Simulation summary

compound  system  theory  remark  change in formation energy at a hydrostatic volume change of -1.5% (charge +2, Fermi level at the valence band top) [meV]  change in formation energy at a hydrostatic volume change of +1.5% (charge +2, Fermi level at the valence band top) [meV]  change in formation energy at -2% biaxial strain in the (001) plane (charge +2, Fermi level at the valence band top) [meV]  change in formation energy at +2% biaxial strain in the (001) plane (charge +2, Fermi level at the valence band top) [meV]  change in formation energy at -1% strain under uniaxial stress along [100] in the most favourable orientation (charge +2, Fermi level at the valence band top) [meV]  change in formation energy at +1% strain under uniaxial stress along [100] in the most favourable orientation (charge +2, Fermi level at the valence band top) [meV]
α-quartz SiO2  Zr incorporated on the Si sublattice paired with S incorporated on the O sublattice (Zr_Si–S_O), lowest-energy configuration for each charge state  DFT-HSE06  depends on the cell's size; not checked against measurements  42  -22  205  -112  -31  -136